Simulation summary

rev-vdW-DF2//r2SCAN+rVV10 predicts that the reaction O-H* + MoCp2H2 → O-MoH(C5H5)2* + H2 (MoCp2H2 = bis(cyclopentadienyl)dihydridomolybdenum) at a full inhibitor layer of (dimethylamino)trimethylsilane (bound by SiMe3(NMe2) + H* → SiC3H9* + C2H7N; 2.8 per nm²) on amorphous SiO2 with 4.1 OH per nm² (1.45 nm² cell) (remark: not checked against measurements; from a constrained structure, not a true saddle; one patch of a glass that a learned potential made; the slab has a lower form) has a transition-state energy (relative to the separated reactants) of 3.17 eV, an activation barrier (from the adsorbed state) of 3.69 eV and a shift of the transition-state energy by the inhibitor (inhibited less uninhibited surface, each at its best site) of 2.96 eV. ωB97M-V//r2SCAN+rVV10 gives the reaction O-H* + Hf(MeCp)2Me2 → O-Hf(MeCp)Me2* + MeCpH (Hf(MeCp)2Me2 = dimethylbis(methylcyclopentadienyl)hafnium) at a full inhibitor layer of butanethiol (bound by BuSH + OH* → C4H9S* + H2O; 3.3 per nm²), less one molecule per cell, on amorphous HfO2 with 6.7 OH/nm² (1.19 nm² of surface per supercell) (remark: not checked against measurements; an unconfirmed saddle; one patch of a glass that a learned potential made) a transition-state energy (relative to the separated reactants) of 0.36 eV, an activation barrier (from the adsorbed state) of 1.38 eV and a shift of the transition-state energy by the inhibitor (inhibited less uninhibited surface, each at its best site) of 0.27 eV. RPBE//r2SCAN+rVV10 gives the etch step (*N)2(*NH)GeF + HCl(g) → (*N)2GeClF···*NH2 (HCl adding across the Ge-N back bond (to *NH); Ge in place of the reacting Si atom) on β-Si3N4(0001) slab capped with 6.0 NH2/nm² and 6.0 NH/nm² (simulation box with 1.50 nm² in-plane area) (remark: r2SCAN+rVV10 missed its lab check on barriers; a higher saddle may lie on the way) a transition-state energy (relative to the separated reactants) of 0.76 eV and a reverse barrier (from an intermediate) of 0.88 eV. rev-vdW-DF2//r2SCAN+rVV10 predicts that the reaction O-H* + Si2H6 → O-SiH2(SiH3)* + H2 on amorphous Al2O3 with 7.2 OH/nm² (1.11 nm² of surface per supercell) (remark: r2SCAN+rVV10 missed its lab check on barriers; one patch of a glass that a learned potential made; the slab has a lower form) has a transition-state energy (relative to the separated reactants) of 0.44 eV. r2SCAN+rVV10 predicts that the reaction Mo(cht)(CO)3 → C10H7MoO3* + H* (by C-H scission; Mo(cht)(CO)3 = tricarbonyl(cycloheptatriene)molybdenum) at a full inhibitor layer of 3-hexyne (bound by hexyne → C6H9* + ½ H2; 3.4 per nm²), less one molecule per cell, on bare W(110) slab (1.48 nm² of surface per supercell) (remark: not checked against measurements; other bonds change too; the top may be a constrained point on the way into the layer) has a transition-state energy (relative to the separated reactants) of 0.43 eV and a shift of the transition-state energy by the inhibitor (inhibited less uninhibited surface, each at its best site) of 6.54 eV. r2SCAN+rVV10 gives the reaction HfCl4 → HfCl3* + Cl* at a full inhibitor layer of butanal (bound by butanal → C4H7O* + ½ H2; 3.8 per nm²), less one molecule per cell, on bare Ru(0001) (1.57 nm² cell) (remark: not checked against measurements; from a constrained structure, not a true saddle; the inhibitors move aside, over an unknown barrier) a transition-state energy (relative to the separated reactants) of -2.37 eV, an activation barrier (from the adsorbed state) of 0.21 eV and a shift of the transition-state energy by the inhibitor (inhibited less uninhibited surface, each at its best site) of 0.44 eV. optB88-vdW//r2SCAN+rVV10 gives the reaction Hf(NEtMe)4 → Hf(NEtMe)3* + NEtMe* (Hf(NEtMe)4 = tetrakis(ethylmethylamido)hafnium) at a full inhibitor layer of pyridine (bound by pyridine → C5H4N* + ½ H2; 4.7 per nm²) on bare Cu(111) slab (1.48 nm² of surface per supercell) (remark: not checked against measurements; a surface atom is drawn up, over an unknown barrier; from a constrained structure, not a true saddle) a transition-state energy (relative to the separated reactants) of 2.43 eV, an activation barrier (from the adsorbed state) of 3.37 eV and a shift of the transition-state energy by the inhibitor (inhibited less uninhibited surface, each at its best site) of 3.53 eV. PBE0-D3(BJ) on r2SCAN+rVV10 geometries gives the reaction Ge-O + H2O → Ge-OH + H-O of one molecule with one Ge-O bond in a-GeO2 (for one 1.75 Å Ge–O bond chosen for its low-energy transition state, attacked Ge coordinated by 4 O, leaving O by 2 Ge, Ge–O–Ge angle 126°) (remark: barely checked against measurements; a learned potential made the glass; probably about 0.2 eV too low, to judge by coupled cluster on molecules) a transition-state energy (relative to the free gas and the empty glass) of 0.03 eV and an activation barrier (from the molecule's lowest state beside the bond) of 0.64 eV. rev-vdW-DF2//r2SCAN+rVV10 predicts that the reaction Hf(NMe2)4 → C8H23HfN4* + H* (by C-H scission; Hf(NMe2)4 = tetrakis(dimethylamido)hafnium) at a full inhibitor layer of bis(dimethylamino)dimethylsilane (bound by SiMe2(NMe2)2 → SiC4H12N* + C2H6N*; 1.3 per nm²) on clean TiSi2(001) with the C54 structure (1.57 nm² of surface per supercell) (remark: not checked against measurements; the slab has a lower form) has a transition-state energy (relative to the separated reactants) of 0.97 eV, an activation barrier (from the adsorbed state) of 1.58 eV and a shift of the transition-state energy by the inhibitor (inhibited less uninhibited surface, each at its best site) of 3.23 eV. optB88-vdW//r2SCAN+rVV10 gives the reaction MoCl5 → MoCl5* (between the inhibitors) at a full inhibitor layer of benzotriazole (bound by benzotriazole → C6H4N3* + ½ H2; 5.0 per nm²), less one molecule per cell, on bare TiN(100) (1.78 nm² cell) (remark: not checked against measurements; the top may be a constrained point on the way into the layer) a transition-state energy (relative to the separated reactants) of 0.37 eV.